Computed values

r²SCAN with HSE06 band edges predicts that Au on Zr's site in ZrO2 (Pca21) (remark: spin-orbit coupling matters here, and is left out; less sure for a partly filled d or f shell; a charge may not be stable; the host's gap may be too narrow) has a transition level above valence band (+1/0) of 1.40 eV, a transition level below conduction band (+1/0) of 4.09 eV, a transition level above valence band (0/-1) of 1.58 eV and a transition level below conduction band (0/-1) of 3.91 eV. HSE gives an interstitial B atom (B_i) in normal spinel magnesium aluminate (remark: a lower state may be missing; the host's gap may be too narrow; this method missed its lab check) a transition level above valence band (+3/+1) of 4.52 eV, a transition level below conduction band (+3/+1) of 2.66 eV, a transition level above valence band (+1/0) of 5.28 eV, a transition level below conduction band (+1/0) of 1.90 eV, a transition level above valence band (0/-1) of 5.83 eV and a transition level below conduction band (0/-1) of 1.36 eV.